DFT results

Calculations on a surface Si atom (bonded to 3 Si, and to In of the adsorbate; 0.3 Å below the adsorbate-free surface's top heavy atom; one of 2 alike) beside reacted InMe3 (split into CH3In (on Si) and 2 × CH3 (on Si)) on adsorbate-free Si(100) with buckled Si-Si dimers in a p(2×2) arrangement (0.85 nm⁻² coverage) with HSE06 ΔSCF on r2SCAN+rVV10 geometries (remark: its lab check passed, but had no case like this; other products may be lower) yield a Si 2p3/2 core ionization energy (relative to the vacuum level of the surface with no adsorbate, calibrated using one experimental peak) of 104.15 eV and a Si 2p3/2 relative binding energy (substrate line set to zero) of -0.14 eV.
Calculations on a Si atom (in C4H11O2Si; bonded to 2 O and C, and to O of the surface) of the adsorbed product of the step O-Si(nPr)(OMe)2* + H2O → O-Si(nPr)(OH)(OMe)* + MeOH (earlier: Si(nPr)(OMe)3 binds at O-H and loses OMe as MeOH) on am-SiO2 with a surface OH concentration of 4.1 per nm² (0.69 nm⁻² coverage) with HSE06 ΔSCF on r2SCAN+rVV10 geometries (remark: its lab check passed, but had no case like this; one small patch, and a learned potential made the glass; the surface is metastable, as it has a lower form; the product may have lower forms) yield a Si 2p3/2 core ionization energy (relative to the vacuum level of the surface with no adsorbate, calibrated using one experimental peak) of 107.53 eV and a Si 2p3/2 relative binding energy (substrate line set to zero) of -1.38 eV.